According to M05, RaBi2O6 (P-31m) has a calculated minimum direct band gap of 4.022 eV.